rev-vdW-DF2 gives the band of the symmetric C-H stretch of CH2 bonded to C and O (the higher in wavenumber of 2 such; one mode per cell) at the reacting site after the step O-HfCl3* + glycol → O-HfCl2(OCH2CH2OH)* + HCl (earlier: HfCl4 binds at O-H and loses Cl as HCl) on hydroxylated α-cristobalite SiO₂(101) (single silanols, 4.9 OH/nm²) (1.6 nm² surface cell) (remark: the product may have lower forms) an average length of the bonds undergoing the stretching vibration of 1.102 Å.